{"formula": "tetragonal Al3Ta4", "sg": "I4/mmm, no. 139", "xc": "PET-OMAD-S (machine-learned potential)", "bulk modulus [GPa]": 149}
{"formula": "tetragonal K2TeO2F4", "sg": "I4/m, no. 87", "xc": "SevenNet-l3i5 (machine-learned potential)", "bulk modulus [GPa]": 13}
{"formula": "orthorhombic Al2MgTe4", "sg": "Ama2, no. 40", "xc": "MACE-MPA-0 (machine-learned potential)", "bulk modulus [GPa]": 29}
{"formula": "murdochite-type MnMg6O8", "xc": "BEEF-vdW", "bulk modulus [GPa]": 137}
{"formula": "trigonal FeV2", "sg": "P-3m1, no. 164", "xc": "SevenNet-l3i5 (machine-learned potential)", "bulk modulus [GPa]": 143}
{"formula": "hexagonal Ta2SC", "sg": "P63/mmc, no. 194", "xc": "PET-MAD-S 1.6 (machine-learned potential)", "bulk modulus [GPa]": 192}
{"formula": "Ti2RuNi2Si5", "sg": "P4/mmm", "xc": "GGA-PBEsol", "bulk modulus [GPa]": 181}
{"formula": "monoclinic Ni3Ti", "sg": "P21/m, no. 11", "xc": "MEAM (force field)", "bulk modulus [GPa]": 147}